Computed values

Compound	Case	Functional	Remark	Result
non-crystalline SiO$_{2}$ with 4.1 surface OH groups per square nanometer	reaction O-H* + Ru(EtCp)2 → O-Ru(EtCp)* + EtCpH (Ru(EtCp)2 = bis(ethylcyclopentadienyl)ruthenium) at a full inhibitor layer of CF3COOH (bound by CF3COOH + OH* → C2O2F3* + H2O; 3.4 per nm²), 1.45 nm² of surface per supercell	optB88-vdW//r2SCAN+rVV10	not checked against measurements; one patch of a glass that a learned potential made; the slab has a lower form	ΔE$_{rxn}$ (separated reactants → adsorbed products) 1.17 eV
InGaZnO$_{4}$ quenched into the amorphous state at 3 K ps⁻¹	O atom (bonded to 1 In and 3 Zn; 3.18 Å from the defect) at interstitial H (charge +1; as a hydroxyl; nearest metals Zn at 2.3 Å, In at 2.7 Å, In at 2.7 Å, In at 2.8 Å and Zn at 3.0 Å)	r2SCAN meta-GGA	such values missed their lab check; a learned potential made the glass	¹⁷O quadrupole coupling constant (C_Q) -2.61 MHz; EFG asymmetry parameter η 0.57
gaseous Ga(NMe2)3	name: tris(dimethylamido)gallium	PBE0-D3(BJ)//ωB97X-D3(BJ)	not checked against measurements	adiabatic ionization energy 7.15 eV; EA (adiabatic) 0.16 eV; negative-ion vertical detachment energy 0.98 eV
monoclinic (P21/c) Hf0.5Zr0.5O2 with Gd on 12.5% of the cation sites and compensating vacancies on 3.12% of the O sites	clamped to the polar phase's (111) plane at +2% biaxial strain, in its own lowest orientation, one quasi-random Hf14Zr14Gd4O62 cell	r2SCAN+rVV10	not checked against measurements	shortest pseudocubic lattice parameter 5.027 angstrom; pseudocubic lattice parameter b$_{pc}$, with a$_{pc}$ ≤ b$_{pc}$ ≤ c$_{pc}$ 5.159 angstrom; longest edge of the pseudocubic cell 5.347 angstrom
bare (0001) face of ruthenium	reaction Ru(chd)(CO)3 → Ru(chd)(CO)2* + CO* (Ru(chd)(CO)3 = tricarbonyl(1,3-cyclohexadiene)ruthenium) at a full inhibitor layer of bis(dimethylamino)dimethylsilane (bound by SiMe2(NMe2)2 → SiC6H17N2* + ½ H2; 1.9 per nm²), cell footprint 1.57 nm², gas pressure set to 10 Pa	transition-state theory on r2SCAN+rVV10	not checked against measurements; from a constrained structure, not a true saddle; the inhibitors move aside, over an unknown barrier; the rate leaves out the wait in a deeper state, so may be far too fast; the top may be a constrained point on the way into the layer; with estimated vibrations	common logarithm of the net per-site reaction rate in s⁻¹ at 150 °C, competition from other reactions ignored -7.9; common logarithm of the net per-site reaction rate in s⁻¹ at 250 °C, competition from other reactions ignored -6.8; common logarithm of the net per-site reaction rate in s⁻¹ at 350 °C, competition from other reactions ignored -6.0
zinc-blende gallium arsenide	arsenic–gallium divacancy (V$_\text{As}$–V$_\text{Ga}$), charge -1, spin 1/2, about Cs symmetry, nucleus: As with 4 Ga at 2.45 to 2.47 Å, 2.47 Å from the atom with the most spin	HSE06 hybrid DFT	this charge is never the stable one	⁷⁵As nuclear quadrupole coupling constant -16.6 MHz; EFG asymmetry parameter η 0.71; net spin within the atom's Voronoi cell 0.056 electrons; PAW-sphere s spin population of the atom 0.003 electrons; N$_{p}$↑ − N$_{p}$↓ in the atom's PAW sphere 0.023 electrons; d-projected spin magnetization within the atom's PAW sphere 0.002 electrons
non-crystalline HfO$_{2}$ with 6.7 surface OH groups per square nanometer	reaction [C2H3O2]* + HfCp2Cl2 → Cl* + [C2H3O2]Hf(C5H5)2Cl* (HfCp2Cl2 = dichlorobis(cyclopentadienyl)hafnium) at a full inhibitor layer of acetic acid (bound by AcOH + OH* → C2H3O2* + H2O; 6.7 per nm²), less one molecule per cell,, cell footprint 1.19 nm², gas pressure set to 10 Pa	transition-state theory on ωB97M-V//r2SCAN+rVV10	not checked against measurements; an unconfirmed saddle; one patch of a glass that a learned potential made; with estimated vibrations	log10 of the rate constant from the adsorbed state in s⁻¹ at 250 °C 2.1
polar o-phase (Pca21) ZrO$_{2}$ (011) film with 8 layers of metal ions and vacuum on both sides	polar axis ∥ c, 1×2 cell (76 Å²), F⁻ added on the (+) face and O→F substitution on the (−) face, 1 each per cell	r2SCAN on r2SCAN+rVV10 geometries	not checked against measurements; it may have no barrier to the lower form; only metastable	E$_{vac}$ at the face with positive polarisation charge referenced to E$_{vac}$ at the face with negative polarisation charge 0.19 eV